Calculated properties

Formula & Space group & System & Functional & Remark & Result \\
\hline
LiBaSH & P4/nmm & - & LDA & - & stiffness matrix element C13 -0.26 GPa; stiffness matrix element C33 76.92 GPa; stiffness matrix element C44 5.69 GPa; ν$_{H}$ 0.293 \\
Y$_{2}$Ga$_{2}$AlN$_{5}$ & R$\bar{3}$m & - & PBEsol & - & stiffness matrix element C13 97.08 GPa; stiffness matrix element C33 403.4 GPa; stiffness matrix element C44 92.40 GPa; ν$_{H}$ 0.298; longitudinal sound speed in the polycrystalline material 7.175 km s⁻¹; polycrystalline shear wave velocity 3.850 km s⁻¹ \\
ZrAl$_{2}$Ga & I4/mmm & - & PBEsol & - & stiffness matrix element C13 45.47 GPa; stiffness matrix element C33 212.7 GPa; stiffness matrix element C44 88.18 GPa; ν$_{H}$ 0.197; longitudinal sound speed in the polycrystalline material 6.545 km s⁻¹; polycrystalline shear wave velocity 4.020 km s⁻¹ \\
YAgOS & R$\bar{3}$m & - & PBEsol & - & stiffness matrix element C13 83.42 GPa; stiffness matrix element C33 147.9 GPa; stiffness matrix element C44 63.88 GPa; ν$_{H}$ 0.318; longitudinal sound speed in the polycrystalline material 5.294 km s⁻¹; polycrystalline shear wave velocity 2.737 km s⁻¹ \\
YAlGa & P$\bar{6}$m2 & - & PBEsol & doubtful: it relaxed to a cell whose proportions differ from the given one's by over 8% & stiffness matrix element C13 59.25 GPa; stiffness matrix element C33 84.70 GPa; stiffness matrix element C44 79.74 GPa; Drude ħω_p (rms average over x, y and z) 4.597 eV; intraband plasma frequency ω$_{p}$ (E ∥ ab) 4.065 eV; intraband plasma frequency ω$_{p}$ (E ∥ c) 5.508 eV \\
HgPbSe & P3m1 & - & optPBE-vdW & doubtful: it relaxed to a cell whose proportions differ from the given one's by over 8% & stiffness matrix element C13 12.74 GPa; stiffness matrix element C33 14.13 GPa; stiffness matrix element C44 7.66 GPa; ν$_{H}$ 0.321; longitudinal sound speed in the polycrystalline material 1.781 km s⁻¹; polycrystalline shear wave velocity 0.915 km s⁻¹ \\
NaAcSbH & P$\bar{6}$m2 & - & PBEsol & - & stiffness matrix element C13 20.45 GPa; stiffness matrix element C33 90.36 GPa; stiffness matrix element C44 32.94 GPa; ν$_{H}$ 0.260; longitudinal sound speed in the polycrystalline material 3.648 km s⁻¹; polycrystalline shear wave velocity 2.079 km s⁻¹ \\
CsK$_{2}$Br$_{3}$ & P$\bar{3}$m1 & - & PBEsol & - & stiffness matrix element C13 11.48 GPa; stiffness matrix element C33 20.61 GPa; stiffness matrix element C44 11.38 GPa; ν$_{H}$ 0.285; longitudinal sound speed in the polycrystalline material 2.709 km s⁻¹; polycrystalline shear wave velocity 1.486 km s⁻¹ \\
Rb$_{5}$CuSbAs & R3m & - & PBEsol & - & stiffness matrix element C13 4.28 GPa; stiffness matrix element C33 42.26 GPa; stiffness matrix element C44 2.23 GPa; ν$_{H}$ 0.346 \\
D022 MoNi$_{3}$ & - & - & HSE06 & - & stiffness matrix element C13 196.7 GPa; stiffness matrix element C33 362.3 GPa; stiffness matrix element C44 142.8 GPa; ν$_{H}$ 0.326; longitudinal sound speed in the polycrystalline material 6.308 km s⁻¹; polycrystalline shear wave velocity 3.206 km s⁻¹ \\
Zr$_{2}$GeC & R3m & - & HSE06 & - & stiffness matrix element C13 86.94 GPa; stiffness matrix element C33 283.3 GPa; stiffness matrix element C44 95.59 GPa; ν$_{H}$ 0.232; longitudinal sound speed in the polycrystalline material 6.431 km s⁻¹; polycrystalline shear wave velocity 3.799 km s⁻¹ \\
Sc2RuCo & P4/mmm & - & HSE06 & - & stiffness matrix element C13 75.08 GPa; stiffness matrix element C33 277.5 GPa; stiffness matrix element C44 65.37 GPa; ν$_{H}$ 0.265; longitudinal sound speed in the polycrystalline material 6.075 km s⁻¹; polycrystalline shear wave velocity 3.433 km s⁻¹ \\
Sr$_{3}$Ca$_{3}$SnS$_{8}$ & R$\bar{3}$m & - & PBEsol & - & stiffness matrix element C13 33.16 GPa; stiffness matrix element C33 88.00 GPa; stiffness matrix element C44 37.31 GPa; ν$_{H}$ 0.243; longitudinal sound speed in the polycrystalline material 5.281 km s⁻¹; polycrystalline shear wave velocity 3.077 km s⁻¹ \\
Co$_{2}$NiMgN & P4/mmm & - & PBEsol & - & stiffness matrix element C13 127.0 GPa; stiffness matrix element C33 328.5 GPa; stiffness matrix element C44 60.34 GPa; largest local magnetic moment (spin contribution) 0.513 μ_B; ν$_{H}$ 0.310; longitudinal sound speed in the polycrystalline material 6.649 km s⁻¹ \\
YAu2 & I4/mmm & on the lattice of HfAu2 & LDA & - & stiffness matrix element C13 171.4 GPa; stiffness matrix element C33 382.3 GPa; stiffness matrix element C44 77.30 GPa; ν$_{H}$ 0.366 \\
Ba2CuAu & R3m & - & PBEsol & - & stiffness matrix element C13 8.48 GPa; stiffness matrix element C33 21.87 GPa; stiffness matrix element C44 4.49 GPa; Drude ħω_p (rms average over x, y and z) 2.648 eV; intraband plasma frequency ω$_{p}$ (E ∥ ab) 2.726 eV; intraband plasma frequency ω$_{p}$ (E ∥ c) 2.486 eV \\
RuPdNi$_{2}$ & P4/mmm & - & HSE06 & doubtful: a missing or small moment may come from starting with too little spin, or none & stiffness matrix element C13 204.6 GPa; stiffness matrix element C33 278.9 GPa; stiffness matrix element C44 144.3 GPa \\
AuGaSe$_{2}$ & P4$_{2}$/m & - & PBEsol & - & stiffness matrix element C13 5.98 GPa; stiffness matrix element C33 50.74 GPa; stiffness matrix element C44 3.66 GPa; ν$_{H}$ 0.251; longitudinal sound speed in the polycrystalline material 1.660 km s⁻¹; polycrystalline shear wave velocity 0.958 km s⁻¹ \\
CaPd$_{2}$Sn & R$\bar{3}$m & - & HSE06 & - & stiffness matrix element C13 22.69 GPa; stiffness matrix element C33 41.88 GPa; stiffness matrix element C44 22.29 GPa; ν$_{H}$ 0.256; longitudinal sound speed in the polycrystalline material 3.590 km s⁻¹; polycrystalline shear wave velocity 2.056 km s⁻¹ \\
VPd$_{2}$Cu & P4/mmm & - & PBEsol & - & stiffness matrix element C13 161.3 GPa; stiffness matrix element C33 265.1 GPa; stiffness matrix element C44 109.0 GPa; Drude ħω_p (rms average over x, y and z) 5.208 eV; intraband plasma frequency ω$_{p}$ (E ∥ ab) 5.478 eV; intraband plasma frequency ω$_{p}$ (E ∥ c) 4.622 eV \\
CoNi$_{3}$Pd$_{2}$ & P3m1 & - & PBEsol & - & stiffness matrix element C13 131.8 GPa; stiffness matrix element C33 371.4 GPa; stiffness matrix element C44 70.62 GPa; largest local magnetic moment (spin contribution) 1.808 μ_B; ν$_{H}$ 0.319; longitudinal sound speed in the polycrystalline material 5.698 km s⁻¹ \\
Sr$_{4}$MgTe$_{5}$ & R$\bar{3}$m & - & PBEsol & - & stiffness matrix element C13 27.29 GPa; stiffness matrix element C33 61.20 GPa; stiffness matrix element C44 28.45 GPa; ν$_{H}$ 0.266; longitudinal sound speed in the polycrystalline material 3.646 km s⁻¹; polycrystalline shear wave velocity 2.059 km s⁻¹ \\
TaNbMo2 & P4/mmm & - & PBEsol & - & stiffness matrix element C13 155.8 GPa; stiffness matrix element C33 416.9 GPa; stiffness matrix element C44 72.41 GPa; ν$_{H}$ 0.331; longitudinal sound speed in the polycrystalline material 5.553 km s⁻¹; polycrystalline shear wave velocity 2.790 km s⁻¹ \\
Fr$_{2}$RbH$_{3}$ & I4/mmm & - & PBEsol & - & stiffness matrix element C13 2.26 GPa; stiffness matrix element C33 26.43 GPa; stiffness matrix element C44 5.93 GPa; ν$_{H}$ 0.190; longitudinal sound speed in the polycrystalline material 2.058 km s⁻¹; polycrystalline shear wave velocity 1.273 km s⁻¹ \\
RhPdZnAl & P4mm & - & PBEsol & - & stiffness matrix element C13 160.0 GPa; stiffness matrix element C33 234.7 GPa; stiffness matrix element C44 101.6 GPa; Drude ħω_p (rms average over x, y and z) 5.340 eV; intraband plasma frequency ω$_{p}$ (E ∥ ab) 5.703 eV; bulk resistivity × MFP, directional mean 13.80 10⁻¹⁶ Ω m² \\
SrIrFeB$_{2}$ & I$\bar{4}$m2 & - & PBEsol & - & stiffness matrix element C13 46.84 GPa; stiffness matrix element C33 138.5 GPa; stiffness matrix element C44 34.69 GPa; largest local magnetic moment (spin contribution) 0.451 μ_B; ν$_{H}$ 0.254; longitudinal sound speed in the polycrystalline material 4.627 km s⁻¹ \\
YTlSnI$_{6}$ & P312 & - & PBEsol & - & stiffness matrix element C13 10.20 GPa; stiffness matrix element C33 14.50 GPa; stiffness matrix element C44 5.93 GPa; ν$_{H}$ 0.357; longitudinal sound speed in the polycrystalline material 2.011 km s⁻¹; polycrystalline shear wave velocity 0.949 km s⁻¹ \\
In$_{2}$PbF$_{4}$ & I4/mmm & - & rVV10 & - & stiffness matrix element C13 18.50 GPa; stiffness matrix element C33 32.17 GPa; stiffness matrix element C44 17.21 GPa; ν$_{H}$ 0.280 \\
ordered Na$_{0.5}$Li$_{1.5}$Se & P$\bar{4}$m2 & - & PBEsol & - & stiffness matrix element C13 18.42 GPa; stiffness matrix element C33 60.99 GPa; stiffness matrix element C44 15.80 GPa; ν$_{H}$ 0.259; longitudinal sound speed in the polycrystalline material 4.508 km s⁻¹; polycrystalline shear wave velocity 2.571 km s⁻¹ \\
ordered Hf$_{0.5}$Zr$_{0.5}$Ge & P4/mmm & - & PBEsol & - & stiffness matrix element C13 36.67 GPa; stiffness matrix element C33 297.2 GPa; stiffness matrix element C44 24.06 GPa; ν$_{H}$ 0.318; longitudinal sound speed in the polycrystalline material 4.658 km s⁻¹; polycrystalline shear wave velocity 2.406 km s⁻¹ \\
TiIn3 & I4/mmm & - & PBEsol & - & stiffness matrix element C13 47.28 GPa; stiffness matrix element C33 144.2 GPa; stiffness matrix element C44 45.63 GPa; Drude ħω_p (rms average over x, y and z) 3.804 eV; intraband plasma frequency ω$_{p}$ (E ∥ ab) 3.925 eV; intraband plasma frequency ω$_{p}$ (E ∥ c) 3.549 eV \\
Ba$_{4}$Cl$_{3}$FAt$_{4}$ & I$\bar{4}$2m & - & rVV10 & - & stiffness matrix element C13 23.68 GPa; stiffness matrix element C33 41.93 GPa; stiffness matrix element C44 12.54 GPa; ν$_{H}$ 0.326 \\